Calculated properties

At the GGA-PBE level, the (11-20) surface of silicon carbide (SiC) in P3m1 (film 6.2 angstroms in thickness) (remark: doubtful) shows a work function of 4.79 eV. In the lab, SiC (4H, P63mc) shows a work function of 4.5 eV.
At the RPBE level, the (111) surface of lithium arsenide (Li3As) in Pm-3m (film 6.8 angstroms in thickness) shows a work function of 3.70 eV.
At the GGA-PBE level, the CuZn(10-10) surface in R-3m (film 3.8 angstroms in thickness) shows a work function of 4.19 eV.
According to GGA-PBE, the RhCo(10-10) surface in R-3m (film 4.6 angstroms in thickness) has a work function of 4.74 eV.